Simulation summary

Q: What does PBEsol give for ZnAu₂Al in P4/mmm?
A: The formation energy is -0.29 eV/atom.